Computed values

Formula & Space group & Case & Functional & Remark & Result \\
\hline
(101) surface of α-cristobalite SiO$_2$ with 4.9 Q³ silanols/nm² & - & band of the O-H stretch of OH bonded to Si (one mode per cell) at the reacting site after the step Hf-O-H* + ZnEt2 → Hf-O-ZnEt* + C2H6 (earlier: HfCl4 binds at O-H and loses Cl as HCl, then H2O replaces the grafted group's Cl with OH, releasing HCl (three times)), 1.6 nm² supercell & rev-vdW-DF2 & not checked against measurements; the product may have lower forms & infrared intensity (per cell, field normal to the surface) 2.6 km/mol \\
monoclinic HfO2 & P21/c & Nb on Hf's site next to S on O's site, charge -1, spin 1, on the O site with 3 Hf at a mean 2.08 Å, about C1 symmetry, nucleus: O with 3 Hf at 2.12 to 2.23 Å and 1 Nb at 2.24 Å, 2.24 Å from the atom with the most spin & HSE06 hybrid DFT & - & principal ¹⁷O hyperfine value (smallest in size) 1.36 MHz; principal ¹⁷O hyperfine value (middle in size) -1.84 MHz; principal ¹⁷O hyperfine value (largest in size) 4.62 MHz; core-polarization part of the isotropic ¹⁷O hyperfine coupling 1.07 MHz \\